First-principles data

When γ2′-CdAu is calculated with RPBE + Boltzmann transport (remark: the same calculation in r2SCAN missed its lab check), the phonon-limited resistivity at 673 K (along a) is 21.3 μΩ cm, the phonon-limited resistivity at 673 K (along b) is 26.0 μΩ cm, the phonon-limited resistivity at 673 K (along c) is 25.2 μΩ cm and the phonon-limited resistivity at 673 K (averaged over directions) is 24.0 μΩ cm.
When Pd5AgP (space group P4/mmm) is calculated with PBEsol + Boltzmann transport (remark: the same calculation in r2SCAN missed its lab check), the phonon-limited resistivity at 673 K (along a) is 20.2 μΩ cm, the phonon-limited resistivity at 673 K (along c) is 26.3 μΩ cm and the phonon-limited resistivity at 673 K (averaged over directions) is 21.9 μΩ cm.